crystal & symmetry & system & theory & remark & result \\
\hline
gallium nitride (GaN) & - & complex of substitutional Zn on the Ga site and substitutional Li on the Ga site (Zn_Ga–Li_Ga), charge -1, spin 1, about Cs symmetry, nucleus: N with 2 Ga at 1.92 Å, 1 Zn at 2.00 Å and 1 Li at 2.19 Å, 3.56 Å from the atom with the most spin & r²SCAN on HSE06 geometries & in a test radical the isotropic part was over 25% off the all-electron value & isotropic ¹⁴N hyperfine coupling a 23.8 MHz; axial ¹⁴N hyperfine coupling b (A∥ = a + 2b) 16.1 MHz \\
aluminum nitride (AlN) & - & complex of substitutional Li on the Al site and substitutional C on the N site (Li_Al–C_N), charge 0, spin 1/2, about Cs symmetry, nucleus: N with 4 Al at 1.86 to 1.88 Å, 2.79 Å from the atom with the most spin, mean of 2 alike & PBEsol on HSE06 geometries & this charge is never the stable one & isotropic ¹⁴N hyperfine coupling a 1.59 MHz; axial ¹⁴N hyperfine coupling b (A∥ = a + 2b) 1.71 MHz; quadrupole coupling eQVzz/h of ¹⁴N 0.47 MHz; net spin on the atom (in its Voronoi cell) 0.030 electrons \\
h-BN & P63/mmc & Be on B's site next to Si on B's site, at the measured lattice, charge +1, spin 1/2, about C1 symmetry, nucleus: N with 3 B at 1.43 to 1.46 Å, 2.44 Å from the atom with the most spin & PBEsol on HSE06 geometries & - & isotropic ¹⁴N hyperfine coupling a 0.81 MHz; axial ¹⁴N hyperfine coupling b (A∥ = a + 2b) 2.26 MHz; quadrupole coupling eQVzz/h of ¹⁴N -0.66 MHz; net spin on the atom (in its Voronoi cell) 0.045 electrons \\
rutile tin dioxide & - & complex of substitutional N on the O site and substitutional N on the O site (N_O–N_O), charge -1, spin 1/2, about Cs symmetry, nucleus: N with 3 Sn at 2.01 to 2.02 Å, part of the defect, 3.32 Å from the atom with the most spin & HSE & - & isotropic ¹⁴N hyperfine coupling a 3.33 MHz; axial ¹⁴N hyperfine coupling b (A∥ = a + 2b) 2.58 MHz; quadrupole coupling eQVzz/h of ¹⁴N -3.37 MHz; field-gradient asymmetry η 0.03; net spin on the atom (in its Voronoi cell) 0.047 electrons; net s spin on the atom (in its PAW sphere) 0.002 electrons \\
HZO (HfZrO4) & No. 7 & complex of substitutional Sc on the Hf site and substitutional N on the O site (Sc_Hf–N_O), polar orthorhombic phase, Hf and Zr in alternate (001) planes, charge +1, spin 1/2, on the O site with 2 Hf and 1 Zr at a mean 2.11 Å, about C1 symmetry, nucleus: N with 1 O at 1.39 Å, 1 Sc at 2.08 Å and 1 Zr at 2.21 Å, part of the defect and with the most spin & PBEsol on HSE06 geometries & - & isotropic ¹⁴N hyperfine coupling a 18.4 MHz; axial ¹⁴N hyperfine coupling b (A∥ = a + 2b) 35.4 MHz; quadrupole coupling eQVzz/h of ¹⁴N -6.71 MHz; net spin on the atom (in its Voronoi cell) 0.704 electrons \\
α-Al2O3 & R-3c & N on O's site next to Zr on Al's site, charge +1, spin 1/2, about C1 symmetry, nucleus: N with 3 Al at 1.91 to 2.05 Å and 1 Zr at 2.18 Å, part of the defect and with the most spin & DD-PBE0 on HSE06 geometries & - & isotropic ¹⁴N hyperfine coupling a 23.1 MHz; axial ¹⁴N hyperfine coupling b (A∥ = a + 2b) 38.3 MHz; quadrupole coupling eQVzz/h of ¹⁴N 6.07 MHz; net spin on the atom (in its Voronoi cell) 0.833 electrons \\
C-type yttrium oxide & - & complex of substitutional N on the O site and substitutional Hf on the Y site (N_O–Hf_Y), charge +1, spin 1/2, on the Y site with 6 O at a mean 2.28 Å, about C1 symmetry, nucleus: N with 1 Hf at 2.14 Å and 3 Y at 2.40 to 2.50 Å, part of the defect and with the most spin & r²SCAN on HSE06 geometries & in a test radical the isotropic part was over 25% off the all-electron value & isotropic ¹⁴N hyperfine coupling a 40.2 MHz; axial ¹⁴N hyperfine coupling b (A∥ = a + 2b) 36.0 MHz \\
HfO2 & Pca21 & N on O's site next to N on O's site, charge +3, spin 1/2, on the O site with 3 Hf at a mean 2.10 Å and the O site with 4 Hf at a mean 2.18 Å, about C1 symmetry, nucleus: N with 1 N at 1.17 Å and 2 Hf at 2.21 to 2.24 Å, part of the defect, 1.17 Å from the atom with the most spin & PBEsol on HSE06 geometries & the electron may be partly the host's own & isotropic ¹⁴N hyperfine coupling a -1.61 MHz; axial ¹⁴N hyperfine coupling b (A∥ = a + 2b) 16.8 MHz; quadrupole coupling eQVzz/h of ¹⁴N 4.08 MHz; net spin on the atom (in its Voronoi cell) 0.301 electrons \\
magnesium oxide (MgO) & - & complex of substitutional N on the O site and substitutional N on the O site (N_O–N_O), charge +3, spin 1/2, about C2v symmetry, nucleus: N with 1 N at 1.19 Å and 6 Mg at 2.17 to 2.54 Å, part of the defect and with the most spin & PBEsol on HSE06 geometries & - & isotropic ¹⁴N hyperfine coupling a 2.38 MHz; axial ¹⁴N hyperfine coupling b (A∥ = a + 2b) 23.6 MHz; quadrupole coupling eQVzz/h of ¹⁴N 3.28 MHz; net spin on the atom (in its Voronoi cell) 0.423 electrons \\
beta-silicon nitride & - & substitutional Pd on the Si site (Pd_Si), charge -2, spin 1, about Cs symmetry, nucleus: N with 2 Si at 1.66 Å and 1 Pd at 2.05 Å, 2.05 Å from the atom with the most spin & r²SCAN on HSE06 geometries & in a test radical the isotropic part was over 25% off the all-electron value & isotropic ¹⁴N hyperfine coupling a 23.3 MHz; axial ¹⁴N hyperfine coupling b (A∥ = a + 2b) 3.26 MHz \\
Si2N2O & Cmc21 & B on Si's site next to N on O's site, charge -1, spin 1/2, about C1 symmetry, nucleus: N with 1 B at 1.51 Å and 1 Si at 1.69 Å, part of the defect and with the most spin & DD-PBE0 on HSE06 geometries & - & isotropic ¹⁴N hyperfine coupling a 29.9 MHz; axial ¹⁴N hyperfine coupling b (A∥ = a + 2b) 39.2 MHz; quadrupole coupling eQVzz/h of ¹⁴N 5.39 MHz; net spin on the atom (in its Voronoi cell) 0.848 electrons \\